Simulation summary

When S on C's site next to a vacancy of C in 4H-SiC (space group P63mc) (4H polytype, charge +1, spin 1/2, on the hexagonal site of C and the quasi-cubic site of C, about Cs symmetry, nucleus: S with 4 Si at 2.15 to 2.44 Å, part of the defect, 3.48 Å from the atom with the most spin) is calculated with DD-PBE0 on HSE06 geometries (remark: the isotropic part lacks core polarization), the isotropic component of the sulfur-33 hyperfine interaction is -6.36 MHz and the ³³S anisotropic hf interaction constant b (A_parallel = a_iso + 2b) is -0.28 MHz. When a substitutional Li impurity at the Al site next to a substitutional S impurity at the N site in aluminum nitride (AlN) (charge 0, spin 1/2, about Cs symmetry, nucleus: S with 1 Li at 2.17 Å and 3 Al at 2.19 to 2.26 Å, part of the defect, 3.12 Å from the atom with the most spin) is calculated with DD-PBE0 on HSE06 geometries (remark: the isotropic part lacks core polarization), the isotropic component of the sulfur-33 hyperfine interaction is 11.8 MHz and the ³³S anisotropic hf interaction constant b (A_parallel = a_iso + 2b) is 4.66 MHz. We ran PBEsol on HSE06 geometries on a substitutional S impurity at the O site next to a substitutional Zr impurity at the Si site in quartz (silicon dioxide) (space group P3_221) (charge -1, spin 1/2, about C1 symmetry, nucleus: S with 1 Si at 2.02 Å and 1 Zr at 2.47 Å, part of the defect, 2.47 Å from the atom with the most spin) (remark: the isotropic part lacks core polarization) and found that its isotropic component of the sulfur-33 hyperfine interaction is 2.71 MHz and its ³³S anisotropic hf interaction constant b (A_parallel = a_iso + 2b) is 4.74 MHz.